Computed values

| formula | space group | theory | remark | result |
|---|---|---|---|---|
| NiAg3 | C2/m | r²SCAN | doubtful | spin polarisation of the electronic states near the Fermi level -47.41 % |
| Al₂GaSc₃N₆ | No. 164 | PBEsol | - | static k value 34.9 |